Computed values

gaseous c-C3F6, name: hexafluorocyclopropane by binary-encounter-Bethe (BEB) theory on G0W0 levels//ωB97X-D3(BJ) (remark: not checked against measurements) => electron-impact total ionization cross section (TICS) at 15 eV 0.229 Å², electron-impact total ionization cross section (TICS) at 20 eV 1.24 Å², electron-impact total ionization cross section (TICS) at 30 eV 4.55 Å², electron-impact total ionization cross section (TICS) at 50 eV 8.52 Å², electron-impact total ionization cross section (TICS) at 70 eV 10.3 Å², electron-impact total ionization cross section (TICS) at 100 eV 11.2 Å²
gaseous c-C4HF7, name: heptafluorocyclobutane by binary-encounter-Bethe (BEB) theory on G0W0 levels//ωB97X-D3(BJ) (remark: not checked against measurements) => electron-impact total ionization cross section (TICS) at 15 eV 0.204 Å², electron-impact total ionization cross section (TICS) at 20 eV 1.59 Å², electron-impact total ionization cross section (TICS) at 30 eV 5.81 Å², electron-impact total ionization cross section (TICS) at 50 eV 10.8 Å², electron-impact total ionization cross section (TICS) at 70 eV 13.1 Å², electron-impact total ionization cross section (TICS) at 100 eV 14.1 Å²
gaseous CrF4, name: chromium tetrafluoride by binary-encounter-Bethe (BEB) theory on G0W0 levels//ωB97X-D3(BJ) (remark: not checked against measurements) => electron-impact total ionization cross section (TICS) at 15 eV 0.0555 Å², electron-impact total ionization cross section (TICS) at 20 eV 1.01 Å², electron-impact total ionization cross section (TICS) at 30 eV 3.36 Å², electron-impact total ionization cross section (TICS) at 50 eV 5.95 Å², electron-impact total ionization cross section (TICS) at 70 eV 7.12 Å², electron-impact total ionization cross section (TICS) at 100 eV 7.77 Å²
gaseous TaOCl3, name: trichlorooxotantalum by binary-encounter-Bethe (BEB) theory on G0W0 levels//ωB97X-D3(BJ) (remark: not checked against measurements) => electron-impact total ionization cross section (TICS) at 15 eV 1.40 Å², electron-impact total ionization cross section (TICS) at 20 eV 5.14 Å², electron-impact total ionization cross section (TICS) at 30 eV 10.1 Å², electron-impact total ionization cross section (TICS) at 50 eV 14.1 Å², electron-impact total ionization cross section (TICS) at 70 eV 15.1 Å², electron-impact total ionization cross section (TICS) at 100 eV 14.7 Å²
gaseous CH3CHFCH3, name: 2-fluoropropane by binary-encounter-Bethe (BEB) theory on G0W0 levels//ωB97X-D3(BJ) (remark: not checked against measurements) => electron-impact total ionization cross section (TICS) at 15 eV 0.464 Å², electron-impact total ionization cross section (TICS) at 20 eV 2.30 Å², electron-impact total ionization cross section (TICS) at 30 eV 5.44 Å², electron-impact total ionization cross section (TICS) at 50 eV 8.36 Å², electron-impact total ionization cross section (TICS) at 70 eV 9.23 Å², electron-impact total ionization cross section (TICS) at 100 eV 9.28 Å²
gaseous SiF4(NHMe2), name: (dimethylamine)tetrafluorosilicon by binary-encounter-Bethe (BEB) theory on G0W0 levels//ωB97X-D3(BJ) (remark: not checked against measurements) => electron-impact total ionization cross section (TICS) at 15 eV 0.263 Å², electron-impact total ionization cross section (TICS) at 20 eV 2.56 Å², electron-impact total ionization cross section (TICS) at 30 eV 7.29 Å², electron-impact total ionization cross section (TICS) at 50 eV 12.2 Å², electron-impact total ionization cross section (TICS) at 70 eV 14.0 Å², electron-impact total ionization cross section (TICS) at 100 eV 14.6 Å²